- As1 B3 N2 (I-4m2, No. 119), +2.25% uniaxial strain along [110]: r2SCAN lattice constant a 2.873 Å, lattice constant c 12.10 Å, density 4.505 g/cm³, mean distance to the nearest neighbour 1.716 Å, shortest distance from N to its first shell of neighbours 1.666 Å, longest distance from N to its first shell of neighbours 1.671 Å
- rutile-type ZrO₂, +2% biaxial strain in the (001) plane: r2SCAN lattice constant a 4.967 Å, lattice constant c 3.221 Å, density 5.149 g/cm³, mean distance to the nearest neighbour 2.111 Å, shortest distance from O to its first shell of neighbours 2.111 Å, longest distance from O to its first shell of neighbours 2.147 Å; vs observed: unstrained ZrO2 (phase not stated): density 6.1 g/cm³ (structural zirconia ceramic)